Simulation summary

With r²SCAN+rVV10 on rescaled rev-vdW-DF2 geometries, we obtain for atomic sulfur on Cu(110) (S coverage 1.8 atoms/nm², lowest-energy site) (remark: the same calculation in rev-vdW-DF2 missed its lab check on pure metals) an adsorption energy (S taken from gaseous H2S minus H2, negative if exothermic) of -1.90 eV.

With RPBE//r²SCAN+rVV10, we obtain for the reaction As2(g) → As2* (adsorption of a growth species) on unpassivated clean AlAs(110) surface (periodic surface cell, 1.36 nm²) (remark: not checked against measurements) an adsorption energy (negative if bound) of -0.74 eV.

With ωB97M-V//r²SCAN+rVV10, we obtain for AlMe2Cl adsorbed on fluorinated monoclinic HfO2(-111), with 18.3 F per nm² (adsorbed without dissociation, 0.76/nm²) (remark: not checked against measurements; the surface is metastable, as it has a lower form; a bond of the surface opens) an adsorption energy (against half a free [AlMe2Cl]2 molecule) of -0.81 eV.

Calculations on AlCl3/GaN(0001) with OH and H2O on the top-layer Ga atoms in a 3:1 ratio (adsorbed as the whole molecule, 0.95 per square nanometre) with HSE06-D3//r²SCAN+rVV10 (remark: not checked against measurements; the slab has an unscreened polarization field; the surface is metastable, as it has a lower form; a bond of the surface opens) yield an adsorption energy (against half a free Al2Cl6 molecule) of -2.34 eV.

With HSE06-D3(BJ)//r²SCAN+rVV10, we obtain for the reaction GaCH3(g) → GaCH3* (adsorption of a growth species) on pristine (110) facet of GaP (slab area 1.25 nm² per cell) (remark: not checked against measurements) an adsorption energy (negative if bound) of -2.12 eV.

With RPBE-D3//r²SCAN+rVV10, we obtain for AlCl3 on fluorinated α-Al2O3(0001), bridging F density 15.3 × 10¹⁴ cm⁻² (adsorbed as the whole molecule, 0.73 per square nanometre) (remark: not checked against measurements) an adsorption energy (against half a free Al2Cl6 molecule) of 0.26 eV.

Calculations on DMAC (AlMe2Cl) on bare GaAs(110) (adsorbed without dissociation, 0.74/nm²) with r²SCAN+rVV10 (remark: this method missed its lab check) yield an adsorption energy (against half a free [AlMe2Cl]2 molecule) of -0.88 eV.

Calculations on atomic hydrogen on Rh(110) (H coverage 1.6 atoms/nm², lowest-energy site) with RPBE on rescaled rev-vdW-DF2 geometries (remark: the same calculation in rev-vdW-DF2 missed its lab check on pure metals) yield an adsorption energy (H taken from gaseous ½ H2, negative if exothermic) of -0.27 eV.

With r²SCAN+rVV10, we obtain for AlMe3 adsorbed on dried amorphous SiO2, with strained, exposed Si and 1.4 free OH per nm² (adsorbed without dissociation, 0.69/nm²) (remark: this method missed its lab check; partly dissociated, with a bond stretched by over 18%; one small patch, and a learned potential made the glass; the surface is metastable, as it has a lower form; at best metastable, as a reacted form is lower in r2SCAN+rVV10) an adsorption energy (against half a free Al2Me6 molecule) of -0.97 eV.

Calculations on one NH$_{3}$ molecule on free-standing single-layer graphene with one N-substituted nanopore (six C atoms of one ring removed, 6 edge C → N) with rev-vdW-DF2 on r²SCAN+rVV10 geometries (remark: r2SCAN+rVV10 missed its lab check on the few such cases measured) yield an adsorption energy (in its physisorption well, negative if bound) of -0.370 eV.

Calculations on one Ne atom on free-standing monolayer h-BN with a divacancy with rev-vdW-DF2 on r²SCAN+rVV10 geometries (remark: r2SCAN+rVV10 missed its lab check on the few such cases measured) yield an adsorption energy (in its physisorption well, negative if bound) of -0.035 eV and an energy relative to the free gas (in its well within the opening) of -0.036 eV.

With r²SCAN+rVV10, we obtain for one Cl2 molecule on free-standing monolayer h-BN with a six-atom hole (one ring) whose 6 rim atoms each carry one H (remark: r2SCAN+rVV10 missed its lab check on the few such cases measured; the molecule can also react with the sheet) an adsorption energy (in its physisorption well, negative if bound) of -0.310 eV.